DFT results

ScIrFeB2 (I-4m2) was studied in r2SCAN, where its magnetic moment equals 0.46 μB/atom. RuCuAl (Imma) was studied in PBEsol, where its magnetic moment equals 0.15 μB/atom.